First-principles data

Fe2CoNi (Pmmm) | MACE-MPA-0 (machine-learned potential) (remark: without LO-TO splitting) | highest zone-center phonon frequency 223 cm⁻¹
YCd3 (Fm-3m), at 3 GPa | rSCAN | density of states within about 0.2 eV of the Fermi level 0.293 states/eV per atom | mean Fermi velocity 9.163 10⁵ m/s